the isolated neutral F–Mo diatomic system (classical trajectories on the repulsive branch of the lowest potential curve found, at the stated c.m. energy) was studied in scalar-relativistic LDA (remark: not checked against measurements), where its diffusion cross-section Q⁽¹⁾ at E = 100 eV equals 2.63 Å², its diffusion cross-section Q⁽¹⁾ at E = 300 eV equals 1.62 Å², its diffusion cross-section Q⁽¹⁾ at E = 1000 eV equals 0.846 Å² and its diffusion cross-section Q⁽¹⁾ at E = 3000 eV equals 0.387 Å².

Within scalar-relativistic MP2, an isolated pair of neutral C and Ir atoms (lowest electronic state found, classical scattering by the repulsive part of the potential, by centre-of-mass energy) (remark: not checked against measurements) is found to have a diffusion cross-section Q⁽¹⁾ at E = 100 eV of 2.52 Å², a diffusion cross-section Q⁽¹⁾ at E = 300 eV of 1.59 Å², a diffusion cross-section Q⁽¹⁾ at E = 1000 eV of 0.811 Å² and a diffusion cross-section Q⁽¹⁾ at E = 3000 eV of 0.381 Å².

Within scalar-relativistic Hartree-Fock, the isolated neutral Mg–Lu diatomic system (classical trajectories on the repulsive branch of the lowest potential curve found, at the stated c.m. energy) (remark: not checked against measurements) is found to have a diffusion cross-section Q⁽¹⁾ at E = 100 eV of 3.90 Å², a diffusion cross-section Q⁽¹⁾ at E = 300 eV of 2.20 Å², a diffusion cross-section Q⁽¹⁾ at E = 1000 eV of 1.12 Å² and a diffusion cross-section Q⁽¹⁾ at E = 3000 eV of 0.561 Å².

the isolated neutral B–Cs diatomic system (classical trajectories on the repulsive branch of the lowest potential curve found, at the stated c.m. energy) was studied in scalar-relativistic r2SCAN (remark: not checked against measurements; the basis may hold a barely bound electron too tightly), where its diffusion cross-section Q⁽¹⁾ at E = 1000 eV equals 0.740 Å² and its diffusion cross-section Q⁽¹⁾ at E = 3000 eV equals 0.308 Å².

Within scalar-relativistic Hartree-Fock, the isolated neutral Ag–Tl diatomic system (classical trajectories on the repulsive branch of the lowest potential curve found, at the stated c.m. energy) (remark: not checked against measurements) is found to have a diffusion cross-section Q⁽¹⁾ at E = 100 eV of 5.87 Å², a diffusion cross-section Q⁽¹⁾ at E = 300 eV of 3.83 Å², a diffusion cross-section Q⁽¹⁾ at E = 1000 eV of 2.19 Å² and a diffusion cross-section Q⁽¹⁾ at E = 3000 eV of 1.23 Å².

the isolated neutral Sn–Au diatomic system (classical trajectories on the repulsive branch of the lowest potential curve found, at the stated c.m. energy) was studied in scalar-relativistic LDA (remark: not checked against measurements), where its diffusion cross-section Q⁽¹⁾ at E = 100 eV equals 5.70 Å², its diffusion cross-section Q⁽¹⁾ at E = 300 eV equals 3.79 Å², its diffusion cross-section Q⁽¹⁾ at E = 1000 eV equals 2.19 Å² and its diffusion cross-section Q⁽¹⁾ at E = 3000 eV equals 1.23 Å².

the isolated neutral Cl–La diatomic system (classical trajectories on the repulsive branch of the lowest potential curve found, at the stated c.m. energy) was studied in scalar-relativistic MP2 (remark: not checked against measurements), where its diffusion cross-section Q⁽¹⁾ at E = 100 eV equals 4.79 Å², its diffusion cross-section Q⁽¹⁾ at E = 300 eV equals 2.86 Å², its diffusion cross-section Q⁽¹⁾ at E = 1000 eV equals 1.40 Å² and its diffusion cross-section Q⁽¹⁾ at E = 3000 eV equals 0.682 Å².

Within scalar-relativistic PBE0, an isolated pair of neutral Ru and Lu atoms (lowest electronic state found, classical scattering by the repulsive part of the potential, by centre-of-mass energy) (remark: not checked against measurements) is found to have a diffusion cross-section Q⁽¹⁾ at E = 100 eV of 4.58 Å², a diffusion cross-section Q⁽¹⁾ at E = 300 eV of 3.12 Å², a diffusion cross-section Q⁽¹⁾ at E = 1000 eV of 1.87 Å² and a diffusion cross-section Q⁽¹⁾ at E = 3000 eV of 1.06 Å².

the isolated neutral Zn–Ru diatomic system (classical trajectories on the repulsive branch of the lowest potential curve found, at the stated c.m. energy) was studied in scalar-relativistic Hartree-Fock (remark: not checked against measurements), where its diffusion cross-section Q⁽¹⁾ at E = 100 eV equals 4.21 Å², its diffusion cross-section Q⁽¹⁾ at E = 300 eV equals 2.59 Å², its diffusion cross-section Q⁽¹⁾ at E = 1000 eV equals 1.42 Å² and its diffusion cross-section Q⁽¹⁾ at E = 3000 eV equals 0.779 Å².

Within scalar-relativistic r2SCAN, an isolated pair of neutral Ni and As atoms (lowest electronic state found, classical scattering by the repulsive part of the potential, by centre-of-mass energy) (remark: not checked against measurements) is found to have a diffusion cross-section Q⁽¹⁾ at E = 100 eV of 3.55 Å², a diffusion cross-section Q⁽¹⁾ at E = 300 eV of 2.29 Å², a diffusion cross-section Q⁽¹⁾ at E = 1000 eV of 1.25 Å² and a diffusion cross-section Q⁽¹⁾ at E = 3000 eV of 0.631 Å².

the isolated neutral Cl–Ru diatomic system (classical trajectories on the repulsive branch of the lowest potential curve found, at the stated c.m. energy) was studied in scalar-relativistic ωB97M-V (remark: not checked against measurements), where its diffusion cross-section Q⁽¹⁾ at E = 100 eV equals 3.73 Å², its diffusion cross-section Q⁽¹⁾ at E = 300 eV equals 2.35 Å², its diffusion cross-section Q⁽¹⁾ at E = 1000 eV equals 1.24 Å² and its diffusion cross-section Q⁽¹⁾ at E = 3000 eV equals 0.601 Å².

an isolated pair of neutral H and Co atoms (lowest electronic state found, classical scattering by the repulsive part of the potential, by centre-of-mass energy) was studied in scalar-relativistic ωB97M-V (remark: not checked against measurements), where its diffusion cross-section Q⁽¹⁾ at E = 100 eV equals 0.727 Å², its diffusion cross-section Q⁽¹⁾ at E = 300 eV equals 0.344 Å², its diffusion cross-section Q⁽¹⁾ at E = 1000 eV equals 0.122 Å² and its diffusion cross-section Q⁽¹⁾ at E = 3000 eV equals 0.0358 Å².

the isolated neutral He–F diatomic system (classical trajectories on the repulsive branch of the lowest potential curve found, at the stated c.m. energy) was studied in scalar-relativistic CCSD(T) (remark: not checked against measurements), where its diffusion cross-section Q⁽¹⁾ at E = 100 eV equals 0.595 Å², its diffusion cross-section Q⁽¹⁾ at E = 300 eV equals 0.272 Å², its diffusion cross-section Q⁽¹⁾ at E = 1000 eV equals 0.0911 Å² and its diffusion cross-section Q⁽¹⁾ at E = 3000 eV equals 0.0245 Å².

the isolated neutral Rh–Cs diatomic system (classical trajectories on the repulsive branch of the lowest potential curve found, at the stated c.m. energy) was studied in scalar-relativistic r2SCAN (remark: not checked against measurements), where its diffusion cross-section Q⁽¹⁾ at E = 100 eV equals 5.25 Å², its diffusion cross-section Q⁽¹⁾ at E = 300 eV equals 3.51 Å², its diffusion cross-section Q⁽¹⁾ at E = 1000 eV equals 2.01 Å² and its diffusion cross-section Q⁽¹⁾ at E = 3000 eV equals 1.09 Å².

Within scalar-relativistic ωB97M-V, an isolated pair of neutral O and Ge atoms (lowest electronic state found, classical scattering by the repulsive part of the potential, by centre-of-mass energy) (remark: not checked against measurements) is found to have a diffusion cross-section Q⁽¹⁾ at E = 100 eV of 2.41 Å², a diffusion cross-section Q⁽¹⁾ at E = 300 eV of 1.40 Å², a diffusion cross-section Q⁽¹⁾ at E = 1000 eV of 0.658 Å² and a diffusion cross-section Q⁽¹⁾ at E = 3000 eV of 0.296 Å².

Within scalar-relativistic PBE0, an isolated pair of neutral Na and Ta atoms (lowest electronic state found, classical scattering by the repulsive part of the potential, by centre-of-mass energy) (remark: not checked against measurements) is found to have a diffusion cross-section Q⁽¹⁾ at E = 100 eV of 3.60 Å², a diffusion cross-section Q⁽¹⁾ at E = 300 eV of 2.08 Å², a diffusion cross-section Q⁽¹⁾ at E = 1000 eV of 1.08 Å² and a diffusion cross-section Q⁽¹⁾ at E = 3000 eV of 0.541 Å².

Within scalar-relativistic Hartree-Fock, the isolated neutral Mn–Sb diatomic system (classical trajectories on the repulsive branch of the lowest potential curve found, at the stated c.m. energy) (remark: not checked against measurements) is found to have a diffusion cross-section Q⁽¹⁾ at E = 100 eV of 4.72 Å², a diffusion cross-section Q⁽¹⁾ at E = 300 eV of 2.87 Å², a diffusion cross-section Q⁽¹⁾ at E = 1000 eV of 1.48 Å² and a diffusion cross-section Q⁽¹⁾ at E = 3000 eV of 0.779 Å².

Within scalar-relativistic ωB97M-V, the isolated neutral Li–As diatomic system (classical trajectories on the repulsive branch of the lowest potential curve found, at the stated c.m. energy) (remark: not checked against measurements) is found to have a diffusion cross-section Q⁽¹⁾ at E = 100 eV of 1.69 Å², a diffusion cross-section Q⁽¹⁾ at E = 300 eV of 0.873 Å², a diffusion cross-section Q⁽¹⁾ at E = 1000 eV of 0.345 Å² and a diffusion cross-section Q⁽¹⁾ at E = 3000 eV of 0.130 Å².

the isolated neutral Zr–Sn diatomic system (classical trajectories on the repulsive branch of the lowest potential curve found, at the stated c.m. energy) was studied in scalar-relativistic CCSD(T) (remark: not checked against measurements; less sure, as one determinant describes the pair poorly), where its diffusion cross-section Q⁽¹⁾ at E = 100 eV equals 5.39 Å², its diffusion cross-section Q⁽¹⁾ at E = 300 eV equals 3.34 Å², its diffusion cross-section Q⁽¹⁾ at E = 1000 eV equals 1.86 Å² and its diffusion cross-section Q⁽¹⁾ at E = 3000 eV equals 0.996 Å².

the isolated neutral B–Pb diatomic system (classical trajectories on the repulsive branch of the lowest potential curve found, at the stated c.m. energy) was studied in scalar-relativistic CCSD(T) (remark: not checked against measurements), where its diffusion cross-section Q⁽¹⁾ at E = 100 eV equals 2.90 Å², its diffusion cross-section Q⁽¹⁾ at E = 300 eV equals 1.66 Å² and its diffusion cross-section Q⁽¹⁾ at E = 1000 eV equals 0.802 Å².

Within scalar-relativistic CCSD(T), the isolated neutral Na–Br diatomic system (classical trajectories on the repulsive branch of the lowest potential curve found, at the stated c.m. energy) (remark: not checked against measurements) is found to have a diffusion cross-section Q⁽¹⁾ at E = 100 eV of 3.09 Å², a diffusion cross-section Q⁽¹⁾ at E = 300 eV of 1.78 Å², a diffusion cross-section Q⁽¹⁾ at E = 1000 eV of 0.881 Å² and a diffusion cross-section Q⁽¹⁾ at E = 3000 eV of 0.399 Å².

the isolated neutral Cl–Pb diatomic system (classical trajectories on the repulsive branch of the lowest potential curve found, at the stated c.m. energy) was studied in scalar-relativistic r2SCAN (remark: not checked against measurements), where its diffusion cross-section Q⁽¹⁾ at E = 100 eV equals 4.68 Å², its diffusion cross-section Q⁽¹⁾ at E = 300 eV equals 2.85 Å², its diffusion cross-section Q⁽¹⁾ at E = 1000 eV equals 1.53 Å² and its diffusion cross-section Q⁽¹⁾ at E = 3000 eV equals 0.778 Å².

a free pair of neutral ruthenium atoms (classical trajectories on the repulsive branch of the lowest potential curve found, at the stated c.m. energy) was studied in scalar-relativistic ωB97M-V (remark: not checked against measurements), where its diffusion cross-section Q⁽¹⁾ at E = 100 eV equals 4.41 Å², its diffusion cross-section Q⁽¹⁾ at E = 300 eV equals 2.99 Å², its diffusion cross-section Q⁽¹⁾ at E = 1000 eV equals 1.78 Å² and its diffusion cross-section Q⁽¹⁾ at E = 3000 eV equals 0.968 Å².

the isolated neutral Ti–Sn diatomic system (classical trajectories on the repulsive branch of the lowest potential curve found, at the stated c.m. energy) was studied in scalar-relativistic LDA (remark: not checked against measurements), where its diffusion cross-section Q⁽¹⁾ at E = 100 eV equals 4.51 Å², its diffusion cross-section Q⁽¹⁾ at E = 300 eV equals 2.73 Å², its diffusion cross-section Q⁽¹⁾ at E = 1000 eV equals 1.42 Å² and its diffusion cross-section Q⁽¹⁾ at E = 3000 eV equals 0.731 Å².

Within scalar-relativistic CCSD(T), an isolated pair of neutral Ga and Se atoms (lowest electronic state found, classical scattering by the repulsive part of the potential, by centre-of-mass energy) (remark: not checked against measurements) is found to have a diffusion cross-section Q⁽¹⁾ at E = 100 eV of 3.78 Å² and a diffusion cross-section Q⁽¹⁾ at E = 300 eV of 2.38 Å².

Within scalar-relativistic CCSD(T), an isolated pair of neutral Y and Lu atoms (lowest electronic state found, classical scattering by the repulsive part of the potential, by centre-of-mass energy) (remark: not checked against measurements; less sure, as one determinant describes the pair poorly) is found to have a diffusion cross-section Q⁽¹⁾ at E = 3000 eV of 1.01 Å².

Within scalar-relativistic r2SCAN, the isolated neutral O–Nb diatomic system (classical trajectories on the repulsive branch of the lowest potential curve found, at the stated c.m. energy) (remark: not checked against measurements) is found to have a diffusion cross-section Q⁽¹⁾ at E = 100 eV of 2.50 Å², a diffusion cross-section Q⁽¹⁾ at E = 300 eV of 1.58 Å², a diffusion cross-section Q⁽¹⁾ at E = 1000 eV of 0.792 Å² and a diffusion cross-section Q⁽¹⁾ at E = 3000 eV of 0.355 Å².

Within scalar-relativistic ωB97M-V, an isolated pair of neutral K and Mn atoms (lowest electronic state found, classical scattering by the repulsive part of the potential, by centre-of-mass energy) (remark: not checked against measurements) is found to have a diffusion cross-section Q⁽¹⁾ at E = 100 eV of 3.19 Å², a diffusion cross-section Q⁽¹⁾ at E = 300 eV of 1.83 Å², a diffusion cross-section Q⁽¹⁾ at E = 1000 eV of 0.961 Å² and a diffusion cross-section Q⁽¹⁾ at E = 3000 eV of 0.453 Å².

an isolated pair of neutral Ne and Co atoms (lowest electronic state found, classical scattering by the repulsive part of the potential, by centre-of-mass energy) was studied in scalar-relativistic r2SCAN (remark: not checked against measurements), where its diffusion cross-section Q⁽¹⁾ at E = 100 eV equals 2.52 Å², its diffusion cross-section Q⁽¹⁾ at E = 300 eV equals 1.40 Å², its diffusion cross-section Q⁽¹⁾ at E = 1000 eV equals 0.668 Å² and its diffusion cross-section Q⁽¹⁾ at E = 3000 eV equals 0.308 Å².

Within scalar-relativistic LDA, an isolated pair of neutral C and Pt atoms (lowest electronic state found, classical scattering by the repulsive part of the potential, by centre-of-mass energy) (remark: not checked against measurements) is found to have a diffusion cross-section Q⁽¹⁾ at E = 100 eV of 2.54 Å², a diffusion cross-section Q⁽¹⁾ at E = 300 eV of 1.61 Å², a diffusion cross-section Q⁽¹⁾ at E = 1000 eV of 0.822 Å² and a diffusion cross-section Q⁽¹⁾ at E = 3000 eV of 0.385 Å².

the isolated neutral La–Hg diatomic system (classical trajectories on the repulsive branch of the lowest potential curve found, at the stated c.m. energy) was studied in scalar-relativistic ωB97M-V (remark: not checked against measurements), where its diffusion cross-section Q⁽¹⁾ at E = 100 eV equals 5.99 Å², its diffusion cross-section Q⁽¹⁾ at E = 300 eV equals 3.92 Å², its diffusion cross-section Q⁽¹⁾ at E = 1000 eV equals 2.31 Å² and its diffusion cross-section Q⁽¹⁾ at E = 3000 eV equals 1.30 Å².

Within scalar-relativistic CCSD(T), an isolated pair of neutral Ge and W atoms (lowest electronic state found, classical scattering by the repulsive part of the potential, by centre-of-mass energy) (remark: not checked against measurements; less sure, as one determinant describes the pair poorly) is found to have a diffusion cross-section Q⁽¹⁾ at E = 100 eV of 4.59 Å².